{"formula": "FeRhCoSi", "sg": "F-43m, #216", "case": "+2% [001] uniaxial strain", "xc": "MACE-MPA-0 (machine-learned potential)", "frequency of the lowest Γ-point optical mode (negative values denote imaginary frequencies) [1/cm]": 166.3}